Calculated properties

Calculations on the band of the antisymmetric Si-O stretch of O bonded to two Si (the higher in wavenumber of 2 such; one mode per cell) at the reacting site after the step O-H* + O-Si(nPr)Cl2* → (O)2Si(nPr)Cl* + HCl (earlier: Si(nPr)Cl3 binds at O-H and loses Cl as HCl) on amorphous SiO2 slab bearing 4.1 OH per square nanometer of surface (supercell cross-section 1.5 nm²) with r2SCAN+rVV10 (remark: not checked against measurements; one small patch, and a learned potential made the glass; the product may have lower forms) yield an infrared intensity (per cell, field normal to the surface) of 330 km/mol.